Calculated properties

formula  case  functional  remark  O 1s binding energy (referenced to the vacuum level of the adsorbate-free surface, calibrated to one measured line) [eV]  oxygen 1s core-electron binding energy shift (ΔCEBE) from the same level in the substrate [eV]
OH-terminated α-cristobalite SiO2(101) bearing 4.9 single Si–OH groups per square nanometer  surface O atom (bonded to H and Si, and to B of the adsorbate; donating an H bond to O; 0.1 Å below the adsorbate-free surface's top heavy atom) beside intact adsorbed BCl3, surface concentration Γ = 0.61 nm⁻²  HSE06 ΔSCF on r2SCAN+rVV10 geometries  its lab check passed, but had no case like this  540.17  2.22